Simulation summary

| Crystal | Symmetry | Functional | Result |
|---|---|---|---|
| lead(II) tellurite | P4_1 | r²SCAN with spin-orbit coupling | α_R (CBM, r2SCAN) 0.66 eV Å; fraction of the CBM spin texture along a single axis (r2SCAN) 43 %; overall uniaxial spin fraction at the conduction band minimum in r²SCAN 41 %; valley splitting Δ_v of the valence band edge at the r²SCAN level 0.000 meV |
| HgLi2I4 | Pm | r²SCAN with spin-orbit coupling | α_R (CBM, r2SCAN) 0.36 eV Å; fraction of the CBM spin texture along a single axis (r2SCAN) 76 %; overall uniaxial spin fraction at the conduction band minimum in r²SCAN 76 %; valley splitting Δ_v of the valence band edge at the r²SCAN level 0.000 meV |
| SrCaZnBiAs | Cmc21 | r²SCAN with spin-orbit coupling | α_R (CBM, r2SCAN) 2.15 eV Å; fraction of the CBM spin texture along a single axis (r2SCAN) 99 %; overall uniaxial spin fraction at the conduction band minimum in r²SCAN 97 %; valley splitting Δ_v of the valence band edge at the r²SCAN level 0.000 meV |
| In2Hg3Se6 | C2 | r²SCAN with spin-orbit coupling | α_R (CBM, r2SCAN) 0.22 eV Å; r2SCAN Rashba coefficient α_R at the valence band maximum 0.06 eV Å; valley splitting Δ_v of the valence band edge at the r²SCAN level 0.000 meV |
| Ga2Hg3Te5Br2 | Amm2 | r²SCAN with spin-orbit coupling | α_R (CBM, r2SCAN) 1.30 eV Å; fraction of the CBM spin texture along a single axis (r2SCAN) 96 %; overall uniaxial spin fraction at the conduction band minimum in r²SCAN 96 %; valley splitting Δ_v of the valence band edge at the r²SCAN level 0.000 meV |
| PdAgCs2I5 | Pmm2 | r²SCAN with spin-orbit coupling | α_R (CBM, r2SCAN) 0.25 eV Å; fraction of the CBM spin texture along a single axis (r2SCAN) 53 %; overall uniaxial spin fraction at the conduction band minimum in r²SCAN 53 %; valley splitting Δ_v of the valence band edge at the r²SCAN level 0.000 meV |
| CH3NH3SnI3 | Pm | r²SCAN with spin-orbit coupling | α_R (CBM, r2SCAN) 1.69 eV Å; r2SCAN Rashba coefficient α_R at the valence band maximum 0.94 eV Å; valley splitting Δ_v of the valence band edge at the r²SCAN level 0.000 meV |